Calculations on Ba₂SnS₃F₂ (Pnma) with r2SCAN shifted to the HSE06 gap yield a photon energy hν at the 1 per micron onset of direct absorption of 3.47 eV, a calculated optical absorption onset relative to Eg of 0.01 eV, a photon energy hν at the 10 per micron onset of direct absorption of 4.04 eV, a linear absorption coefficient (direct transitions, 589 nm) of 0.00 per μm and a maximum theoretical PV efficiency for a 0.5-micrometer-thick absorber (direct absorption only) of 1.4 %.
With r2SCAN shifted to the HSE06 gap, we obtain for bismuth indium molybdenum oxide (Bi₃InMo₂O₁₂) (C2/c) a photon energy hν at the 1 per micron onset of direct absorption of 3.99 eV, a calculated optical absorption onset relative to Eg of 0.04 eV, a photon energy hν at the 10 per micron onset of direct absorption of 4.04 eV, a linear absorption coefficient (direct transitions, 589 nm) of 0.00 per μm and a maximum theoretical PV efficiency for a 0.5-micrometer-thick absorber (direct absorption only) of 0.0 %.
With r2SCAN+rVV10 shifted to the HSE06 gap, we obtain for C13H10BrN3 (P21) a photon energy hν at the 1 per micron onset of direct absorption of 3.43 eV, a calculated optical absorption onset relative to Eg of 0.23 eV, a photon energy hν at the 10 per micron onset of direct absorption of 3.51 eV, a linear absorption coefficient (direct transitions, 589 nm) of 0.00 per μm and a maximum theoretical PV efficiency for a 0.5-micrometer-thick absorber (direct absorption only) of 1.4 %.
With r2SCAN+U shifted to the HSE06 gap, we obtain for Li₃V(HPO₄)(PO₄)(OH) (C2/m) a photon energy hν at the 1 per micron onset of direct absorption of 3.49 eV, a calculated optical absorption onset relative to Eg of 0.04 eV, a photon energy hν at the 10 per micron onset of direct absorption of 5.18 eV, a linear absorption coefficient (direct transitions, 589 nm) of 0.00 per μm and a maximum theoretical PV efficiency for a 0.5-micrometer-thick absorber (direct absorption only) of 0.8 %.